r2SCAN run on GdAlO3 perovskite [Pnma] finished: O 2p electron count per atom (filled states) = 5.0, barycentre of the filled part of the O 2p band referenced to the valence band edge Ev = -2.09 eV
r2SCAN run on GaPbAg₂F₈ [P2/m] finished: Ga 4s electron count per atom (filled states) = 0.4, barycentre of the filled part of the Ga 4s band referenced to the valence band edge Ev = -6.61 eV, Ga 4p electron count per atom (filled states) = 0.6, barycentre of the filled part of the Ga 4p band referenced to the valence band edge Ev = -4.73 eV, F 2p electron count per atom (filled states) = 5.6, barycentre of the filled part of the F 2p band referenced to the valence band edge Ev = -3.45 eV